At the HSE03 level, the (100) facet of Sc<sub>5</sub>GeSe<sub>5</sub> (C2/m) (d<sub>slab</sub> = 5.7 Å) shows a computed band gap of 0.0 eV.

According to PBEsol, the neutral point defect V<sub>Ga</sub> in MgLaCuGa (F-43m) (periodic cell with 32 atoms) has a density of states within about 0.4 eV of the Fermi level of 0.482 states/eV per atom.

At the LDA level, the (100) facet of Na<sub>2</sub>ZnPH (P2<sub>1</sub>/m) (d<sub>slab</sub> = 17.9 Å) shows an electron affinity of 0.7 eV.

At the r²SCAN level, Ga<sub>6</sub>PAs<sub>5</sub> (Pmm2) shows a computed widest gap near the Fermi level of 1.149 eV and a computed gap between filled and empty levels of 1.149 eV.